Simulation summary

[SCAN+rVV10] Nb2AsP (C2) (remark: doubtful: the k-points may have missed a band edge, or a crossing of bands): computed HOMO-LUMO gap = 0.117 eV
[PBEsol] Sr2AlGeP (P21/m), germanium-site arsenic (As_Ge), on 1 of 8 sublattice sites: computed HOMO-LUMO gap = 0.000 eV, computed largest gap near EF = 0.208 eV